Calculated properties

formula; space group; system; functional; remark; result
a-InGaZnO (In:Ga:Zn = 4:1:1); -; "In atom (bonded to 5 O; 3.96 Å from the defect) at interstitial H (charge +1; as a hydroxyl; nearest metals In at 2.7 Å, In at 2.7 Å, In at 2.8 Å, In at 3.0 Å and In at 3.1 Å)"; r2SCAN; "not checked against measurements; a learned potential made the glass; the structure isn't a minimum in HSE06; includes a lasting rearrangement of the glass; without the cell's charged background, about 0.2 eV higher per unit of positive charge; with the core hole its sign may differ"; "initial-state indium 1s core-electron binding energy minus its mean value in the film without defects 0.42 eV; defect-induced initial-state shift in the In 1s binding energy of the same atom 0.12 eV"
wurtzite GaN; P63mc; Ga on N's site, net spin 1 μB at charge -1 and 0 μB at charge -2; r2SCAN; "one charge would lose its carrier to a band; such values missed their lab check"; "relaxation energy in charge state -1, from the equilibrium geometry of charge state -2 0.48 eV; SHR in charge state -1, from the geometry of charge state -2 13; effective phonon energy ħΩ in charge state -1, along the -1/-2 configuration coordinate 29 meV; relaxation energy in charge state -2, from the equilibrium geometry of charge state -1 0.48 eV; SHR in charge state -2, from the geometry of charge state -1 13; effective phonon energy ħΩ in charge state -2, along the -1/-2 configuration coordinate 29 meV"
p(2×2)-O/Ir(111) (0.25 ML, fcc hollow); -; "O atom (in O2; bonded to O, and to 2 Ir of the surface) of reacted O3 (split into O2 (on Ir) and O (on Ir)), coverage 0.98 × 10¹⁴ cm⁻²"; r²SCAN ΔSCF on r²SCAN+rVV10 geometries; "not checked against measurements; other products may be lower"; "O 1s binding energy shift relative to O bonded to O in gas-phase O3, after adding the work function of the adsorbate-free surface -4.82 eV; O 1s XPS shift, initial-state part (ref. O bonded to O in O3 gas, Φ of adsorbate-free surface added) 0.46 eV; core-hole screening component of the O 1s XPS shift relative to O-bonded O in gaseous O3 after adding the work function of the surface without the adsorbate -5.28 eV"
the gas-phase dissociative ionization e⁻ + Ir(Me-amd)(C2H4) → Ir(Me-amd)⁺ + C2H4 + 2 e⁻; -; Me-amd: N,N'-dimethylacetamidinato; ωB97M-V//ωB97X-D3(BJ); not checked against measurements; 0 K thermochemical limit for the reaction 8.58 eV
initially bare amorphous InGaZnO4, after replacing 0.9 O per nm² by 2 Br each; -; reaction O(surface) + 2 HBr(g) → 2 Br(surface) + H2O(g), 1.16 nm² cell; RPBE//r²SCAN+rVV10; "not checked against measurements; one patch of a glass that a learned potential made"; mean ΔE_rxn from zero up to this coverage -2.58 eV
atomic O adsorbed on bare NiAl(110); -; coverage 1.08 per nm²; RPBE; -; length of the shortest adsorbate-to-surface O-Al bond 1.83 Å
H/4H-SiC(0001) (one H on every first-layer Si); -; reaction Si-H* + aniline → Si-NHPh* + H2, lateral cell area: 0.98 nm²; r²SCAN+rVV10; "this method missed its lab check on barriers; on the hexagonally stacked one of this polytype's two terraces"; "surface reaction barrier starting from the adsorbed state 2.05 eV; transition-state energy relative to the separated reactants 1.59 eV"
the gas-phase dissociative electron attachment e⁻ + ZnCl2(SMe2) → ZnCl(SMe2) + Cl⁻; -; -; r²SCAN-D4//ωB97X-D3(BJ); not checked against measurements; 0 K thermochemical limit for the reaction 0.99 eV
Cu(100) (clean surface); -; tetrakis(ethylmethylamido)hafnium adsorbed, lateral cell area: 1.01 nm²; rev-vdW-DF2//r²SCAN+rVV10; "this method missed its lab check on desorption; crowded by its periodic images"; molecular ΔE_ads (negative for binding) -1.56 eV
polar Pca2₁ orthorhombic ZrO2; -; (001) film, biaxial strain ε = +1%, uniform switching, tetragonal pathway; HSE06 on r²SCAN+rVV10 geometries; -; calculated electronic band gap (at the transition state) 5.84 eV
gaseous SnEtCl3; -; name: trichloro(ethyl)tin; ωB97M-V//ωB97X-D3(BJ); not checked against measurements; "VIE 10.75 eV; adiabatic IE 9.85 eV; VEA 0.21 eV; adiabatic electron affinity (AEA) 1.75 eV; anion vertical electron detachment energy (VEDE) 3.16 eV"
bare (010) surface of NiSi (space group Pnma, b < a and b < c); -; "surface Ni atom (bonded to 4 Si, and to Cl of the adsorbate; 0.2 Å above the adsorbate-free surface's top heavy atom) beside intact adsorbed TaCl5, coverage 0.89 × 10¹⁴ cm⁻²"; RPBE ΔSCF on r²SCAN+rVV10 geometries; "its lab check passed, but had no case like this; the thin slab distorts; the surface is metastable, as it has a lower form; its calibration, in a metal, may not carry over; at best metastable, as a reacted form is lower"; Ni 2p3/2 core-level binding energy relative to EF (calibrated against one experimental peak) 852.88 eV
gas-phase abstraction TiCpCl3 + H → TiCpCl2 + HCl; -; -; ωB97M-V//ωB97X-D3(BJ); this method missed its lab check on activation energies; enthalpy of activation at 298 K (doublet pathway, from separated reactants) 27.4 kJ mol⁻¹
oxygen vacancy (V_O) close to the interface between amorphous HfO2 and amorphous In3GaZn2O8; -; at a depth of 2.8 Å in amorphous In3GaZn2O8 from interface 2, with 3 In and 1 Zn nearest neighbors; r2SCAN; "one site in one model; one charge is only metastable; the glass itself may hold the carrier; the same calculation in HSE06 missed its lab check"; E(+1/0) − EV, with EV of amorphous In3GaZn2O8 1.32 eV
water-induced Ga–As bond scission in aqueous Ga(OH)2(H2O)-AsH2 (a molecular model of GaAs); -; hydrolysis in pure water, 3 additional explicit water molecules; ωB97M-V/SMD//B3LYP-D4; "this method missed its lab check; the change with temperature is unreliable; rough, as its top isn't a saddle; the metal has fewer neighbors than in many solids, so may react far more easily than its film; the metal may hold too few waters; ωB97M-V's barriers on metals are below measured ones"; "Gibbs energy of activation at 80 °C taken as the largest increase from the reactants or any preceding minimum 98.0 kJ mol⁻¹; base-10 logarithm of the per-bond Eyring rate (s⁻¹) in neat water at 80 °C -1.6; Gibbs energy of activation at 160 °C taken as the largest increase from the reactants or any preceding minimum 109.8 kJ mol⁻¹; base-10 logarithm of the per-bond Eyring rate (s⁻¹) in neat water at 160 °C -0.3"
ligand-exchange intermediate for RhCl(CO)2(g) + SiH(CH3)3(g) → RhH(CO)2(g) + SiCl(CH3)3(g); -; singlet, of the bonds the reaction breaks or makes it has only Rh-Cl (old) and Rh-H (new); PBE0-D3(BJ)//ωB97X-D3(BJ); not checked against measurements; enthalpy at 298 K with respect to the infinitely separated reactants -93.4 kJ mol⁻¹
initially bare amorphous HfO2, after adsorbing 5.0 HBr per nm²; -; removal of one surface atom as HfBr4(g), 1.20 nm² cell; HSE06//r²SCAN+rVV10; "not checked against measurements; a rebuilt layer, which a real surface needn't reach; an upper bound; one patch of a glass that a learned potential made"; lowest-energy removal cost among the sites examined, any ligands taken off the surface 3.04 eV
supported Cu_3 cluster on 1L HfS2 (1T polytype); -; unreacted with the surface; r²SCAN+rVV10; "this method missed its lab check; the flat form isn't level"; energy of the heaped or upright form less the flat-lying form -0.19 eV
single Al adatom on free-standing pristine monolayer h-BN under 2% biaxial tensile strain; -; at the saddle point for penetration through the sheet; r²SCAN+rVV10; -; "vertical distance from the sheet midplane 1.28 Å; QTAIM charge of Al 1.94 e; atomic moment of aluminum by Hirshfeld analysis 0.38 Bohr magnetons; total magnetic moment 1 Bohr magnetons; shortest Al-N distance 1.89 Å; shortest Al-B distance 2.07 Å"
free-standing (0001) film of 4 cation layers cut from hexagonal (P-3m1) La2O3; -; 2×2 slab with H2O adsorbed on both sides, 5 per 53 Å² on each, indexed to a 3.9 × 3.9 × 6.1 Å cell; r²SCAN on r²SCAN+rVV10 geometries; "the same calculation in r2SCAN+rVV10 missed its lab check; the film left that phase as it relaxed, and what it became depends on the search; the phase may yet survive in DFT"; [E(slab + n H2O) − E(bare slab) − n E(H2O)]/n -1.229 eV
oxygen vacancy (V_O) in amorphous indium gallium zinc oxide with In:Ga:Zn = 3:1:2; -; 168-atom supercell, sample 7; r²SCAN + transition-state theory; "a learned potential made the glass; not checked against measurements"; "log10 diffusion coefficient (cm²/s) of the defect with charge +2 at T = 100 °C -22.3; log10 diffusion coefficient (cm²/s) of the defect with charge +2 at T = 200 °C -18.1; log10 diffusion coefficient (cm²/s) of the defect with charge +2 at T = 300 °C -15.4; log10 diffusion coefficient (cm²/s) of the defect with charge +2 at T = 400 °C -13.5"
bare Ru(0001) slab; -; "N atom (in C8H20N2Si; bonded to 2 C and Si, and to Ru of the surface) of reacted SiH2(NEt2)2 (split into C8H20N2Si (on Ru) and 2 × H (on Ru)), coverage 0.63 × 10¹⁴ cm⁻²"; r²SCAN on r²SCAN+rVV10 geometries; other products may be lower; "N Bader charge (ground state) -1.42 e; QTAIM charge of N in the presence of the core hole, including the hole's charge -1.29 e; Bader electrons gained by the adsorbate upon core-hole creation (overestimates the charge transfer) 0.67"
Si dangling bond (backed by three Si) with added NH2 near the interface of HfO2 on Si(001); -; 0.6 Å beneath the top (001) surface of Si in contact with HfO2, interface 1; HSE06; "one site in one model; the site was built around H, so may be tight; a lower structure may be missing; the passivant also bonds to other atoms; not checked against measurements"; "binding energy of NH2 at the defect relative to a free NH2 radical (positive if bound), same charge 0 before and after 3.18 eV; binding energy (positive if bound) relative to a free NH2 radical (Fermi level at mid-gap of Si) 3.18 eV; binding energy (positive if bound) relative to a free NH2 radical (Fermi level at the CBM of Si) 2.90 eV"
reactant complex of the gas-phase abstraction Ni(tmeda)Cl2 + CH3 → Ni(CH3N(CH2)CH2CH2N(CH3)CH3)Cl2 + CH4; -; "doublet; tmeda: tetramethylethylenediamine"; r²SCAN-D4//ωB97X-D3(BJ); "not checked against measurements; spin-contaminated"; enthalpy at 298 K with respect to the infinitely separated reactants -80.0 kJ mol⁻¹
HfZrO4; Pc; F on O's site next to a vacancy of O, polar orthorhombic phase, Hf and Zr in alternate (001) planes, charge +1, on the O site with 2 Hf at 2.12 to 2.24 Å and 2 Zr at 2.15 to 2.26 Å and the O site with 2 Hf at 2.04 to 2.13 Å and 1 Zr at 2.17 Å; r2SCAN; -; "q_Bader(O) for one atom 4.0 Å from the defect center -1.34 e; q_Bader(O) for one atom 4.1 Å from the defect center -1.33 e; q_Bader(O) for one atom 4.6 Å from the defect center -1.33 e; q_Bader(O) for one atom 5.8 Å from the defect center -1.33 e"
acetic acid adsorbed on Si(100)-(2×1), with one Cl on each dimer atom; -; non-dissociative adsorption, θ = 0.85 nm⁻²; rev-vdW-DF2//r²SCAN+rVV10; not checked against measurements; adsorbate binding energy Eb (more negative = stronger binding) -0.22 eV
RhCl2 adsorbed on Rh(111) precovered with 15.9 Si per nm²; -; 1.01 nm² cell; r²SCAN+rVV10//rev-vdW-DF2; "the same calculation in rev-vdW-DF2 missed its lab check on clean surfaces; a bond is so stretched that an adsorbate may be little more than its pieces; the slab's lower magnetic state isn't used"; "energy of formation from Rh(s), HCl(g) and H2(g) -2.40 eV; ΔΔE_ads vs. clean surface (positive = weaker binding) -0.81 eV"
Hf0.5Zr0.5O2 + 6.25 at.% Lu + 6.25 at.% Ta (cation basis), orthorhombic Pbca, antipolar; -; relaxed lattice parameters and positions (zero stress), one Hf14Zr14Lu2Ta2O64 SQS, no configurational averaging; r2SCAN; not checked against measurements; "pseudocubic short-axis length 5.027 Å; bpc (apc ≤ bpc ≤ cpc) 5.084 Å; largest of the three pseudocubic cell lengths 5.248 Å"
Zn-substituted tetragonal MoSi2(112) (Si-terminated, one Si → Zn, site depth 4.4 Å); -; -; BEEF-vdW on rescaled rev-vdW-DF2 geometries; the same calculation in rev-vdW-DF2 missed its lab check on pure metals; E_f(Zn_Si) with respect to solid Zn and Si 1.27 eV
gas-phase dissociative ionization e⁻ + AlMe2(NHMe) → AlMe2⁺ + NHMe + 2 e⁻; -; -; CCSD(T)//ωB97X-D3(BJ); not checked against measurements; 0 K thermochemical limit for the reaction 10.58 eV
Ti(CH3CH(CH3)O)3 adsorbed on Al-terminated γ-TiAl(110); -; -; rev-vdW-DF2; -; "q_ads (Bader) -0.67 e; work function shift on adsorption at 1 adsorbate per 1.83 nm² -0.85 eV; maximum harmonic vibrational wavenumber of the adsorbate 3017 1/cm"
gas-phase dissociative ionization e⁻ + TiCl2(NMe2)2 → TiCl(NMe2)2⁺ + Cl + 2 e⁻; -; -; ωB97M-V//ωB97X-D3(BJ); not checked against measurements; 0 K thermochemical limit for the reaction 11.04 eV